| Formula | Space group | Case | Method | Remark | Result |
|---|---|---|---|---|---|
| free-standing (010) slab of polar orthorhombic (Pca21) ZrO2 with 6 cation layers | - | polar c direction, nothing adsorbed, each 54 Å² 2×1 cell with 1 O vacancy and 2 Al in place of Zr, Al in the top cation plane | LDA on r2SCAN+rVV10 geometries | not checked against measurements | dissolution energy of α-Al₂O₃ in the host, with monoclinic ZrO2 expelled 0.321 eV per Al; dopant-induced shift in the vacuum-level step ΔE_vac (dopant side minus far side) -0.52 eV |
| amorphous In-Ga-Zn oxide (In:Ga:Zn = 3:1:1) | - | In atom (bonded to 5 O; to 6 O without the defect; 3.01 Å from the defect) at an O vacancy with one H 3.9 Å away (charge +1; as H on metal; the missing O was bonded to 1 In and 3 Zn; the metals nearest to the vacant site are Zn at 2.0 Å, Zn at 2.1 Å, Zn at 2.4 Å, In at 2.5 Å and In at 3.0 Å) | r²SCAN | such values missed their lab check, which had only other elements; a learned potential made the glass; the sign means little, as η is near 1 | ¹¹⁵In NQCC (C_Q) -234 MHz; EFG tensor asymmetry 0.95 |
| clean m-ZrO2(-111) | - | surface O atom (bonded to 2 Zr, and to C of the adsorbate; 0.1 Å above the adsorbate-free surface's top heavy atom) beside intact adsorbed CoCp(CO)2, at a coverage of 0.75/nm² | HSE06 ΔSCF on r2SCAN+rVV10 geometries | its lab check passed, but had no case like this; less sure, as electrons probably drifted into a level that the hole pulls down | O 1s binding energy (referenced to the vacuum level of the adsorbate-free surface, calibrated to one measured line) 536.38 eV; ΔE_B(O 1s) relative to the substrate line 1.21 eV |
| non-crystalline HfSiO4 | - | reaction Hf-O + CH3OH → Hf-OCH3 + H-O of one molecule with one Hf-O bond, attack at the Hf of one HfO7 unit, on a typical 2.19 Å bond whose leaving O is linked to 1 Si and 2 Hf at 87° and 136° to it | transition-state theory on r2SCAN+rVV10 | not checked against measurements; a learned potential made the glass; other bonds change too; may be several orders of magnitude too high; the search is unsure in glasses with a metal; the attacked bond doesn't fully break; no tunnelling or back reaction | base-10 logarithm of the per-bond reaction rate in s⁻¹ under equilibrium with the gas phase (p = 1 bar, T = 25 °C) -36.0 |
| single WSe2 sheet | - | one impact of a neutral 25 eV Ar atom, incident perpendicular to a 0 K slab, targeted 0.1 Å from the middle of the widest opening between the top atoms, undeflected path passing 1.81 Å from one top Se atom and 1.94 Å from another, depths positive below and negative above the uppermost host atom | r2SCAN molecular dynamics | one trajectory, not a mean | instantaneous slab kinetic energy (t = 1.2 fs) 0.00 eV; instantaneous slab kinetic energy (t = 7.1 fs) 0.00 eV; instantaneous slab kinetic energy (t = 13.1 fs) 0.00 eV; instantaneous slab kinetic energy (t = 19.2 fs) 0.06 eV; instantaneous slab kinetic energy (t = 26.1 fs) 0.66 eV; instantaneous slab kinetic energy (t = 27.7 fs) 0.99 eV |
| amorphous Ga-Zn oxide (Ga:Zn = 2:1) | - | Ga atom (bonded to 4 O; 3.65 Å from the defect) at an O vacancy (charge +2; the missing O was bonded to 2 Ga and 1 Zn; nearest metals Ga at 2.3 Å, Zn at 2.3 Å, Ga at 2.4 Å, Ga at 3.1 Å and Ga at 3.4 Å) | HSE06 on r2SCAN geometries | such values missed their lab check; a learned potential made the glass | ⁷¹Ga quadrupole coupling constant (C_Q) 21.5 MHz |
| CH3CHCH(a) → CH3CCH(a) + H(a) on the Al-terminated (10-11) face of Ni2Al3 | - | - | r2SCAN+rVV10//rev-vdW-DF2 | not checked against measurements | reaction energy with each species adsorbed separately -0.33 eV |
| NbB2 | P6/mmm | Ir migration by the vacancy mechanism, on Nb's site, paired with a vacancy of Nb | RPBE on r2SCAN geometries | not checked against measurements | solute–vacancy binding energy (positive = attractive) 0.20 eV |
| platinum dialuminide | Fm-3m | C1 (fluorite) structure, hydrostatic pressure held at 4 GPa, pulled along [100] with the remaining stresses relaxed to that hydrostatic state, stress and strain zeroed after pressurization | r²SCAN | past the first instability in r2SCAN | [010] lateral strain at a longitudinal tensile strain of 25% -8.6 %; [010] lateral strain at a longitudinal tensile strain of 27.5% -9.2 %; [010] lateral strain at a longitudinal tensile strain of 30% -9.7 %; [010] lateral strain at a longitudinal tensile strain of 32.5% -10.2 %; [010] lateral strain at a longitudinal tensile strain of 35% -10.5 %; [010] lateral strain at a longitudinal tensile strain of 37.5% -11.0 % |
| zinc oxide | - | Ag_Zn defect, charge state -1 | r²SCAN | rough, as an atom is too loosely held to be harmonic | k_stretch(Ag–O) for the nearest O 3.2 eV/Å²; bond-stretching force constant between silver and each of its 2nd to 4th closest oxygen atoms 3.3 eV/Å² |
| gaseous PCl2Br | - | name: bromodichlorophosphine | binary-encounter-Bethe (BEB) theory on G0W0 levels//ωB97X-D3(BJ) | this method missed its lab check | peak electron-impact total ionization cross section (TICS) 14.3 Å² |
| vacancy-compensated Sc-doped Pca2₁ ZrO2, Sc on 12.5% of cation sites and vacancies on 3.12% of O sites | - | (001) film, 0% epitaxial strain, one Zr28Sc4O62 SQS supercell | LDA | not checked against measurements; the polar phase is strongly distorted | tr(ε^S)/3 (static, relative) 39.0; film k value (static, out-of-plane, fixed strain) 64.1; ε_∞ (mean) 5.39; low-frequency dielectric constant along [100], the long axis, at constant strain 22.6; static relative permittivity ε_r along the b axis at constant strain 30.4; polar-axis (c) static dielectric constant, strain-clamped 64.1 |
| oxygen interstitial close to the amorphous Al2O3/amorphous In3GaZn2O8 interface | - | a-In3GaZn2O8, 6.2 Å from interface 2, neighbours 1 In + 2 O at q = +2, 2 In + 1 Zn at q = -2 | HISS | one site in one model; the glass itself may hold the carrier; the defect moves or rebonds away from this site; not converged with the cell's size; its depth differs with its charge; the same calculation in HSE06 missed its lab check | E_t − E_v (0/-2), a-In3GaZn2O8 2.24 eV |
| vacancy-compensated Ba-doped Pca2₁ Hf0.5Zr0.5O2, Ba on 3.12% of cation sites and vacancies on 1.56% of O sites | - | lattice-matched to the polar phase's (111) plane under -2% biaxial strain, own minimum-energy orientation, cation disorder from a single Zr16Hf15BaO63 SQS | HSE06 on r2SCAN+rVV10 geometries | not checked against measurements | computed bandgap energy (counting any defect levels) 5.41 eV |
| N atom adsorbed on the Si/Ti-terminated (0001) surface of Ti5Si3 | - | - | RPBE//rev-vdW-DF2 | the same calculation in rev-vdW-DF2 missed its lab check; the program warned about an electronic state; an adsorbed atom has sunk below the surface | formation energy w.r.t. NH3(g) + H2(g) -2.66 eV |
| zinc-blende GaP | F-43m | Cl on P's site, neutral, Cl relaxed off the site | r²SCAN | rough, as an atom is too loosely held to be harmonic | Cl–Ga bond-stretching force constant k (2 closest Ga among the neighbours of Cl and of its original site) 2.7 eV/Å²; Cl–Ga stretching force constant for the 3rd to 4th nearest Ga among the neighbors of Cl and of its initial site 1.0 eV/Å² |